formula  theory  Ti-I distance to the leaving ligand in the reactant [Å]  total Wiberg-Mayer bond order to the leaving ligand  relaxed force constant of the bond that breaks [N/m]  Bader charge on the leaving ligand in the reactant [e]  electronic dissociation energy to unrelaxed fragments [kJ/mol]
the gas-phase reaction TiCl3I → TiCl3 + I  PBE0-D3(BJ)  2.532  1.17  180  -0.41  286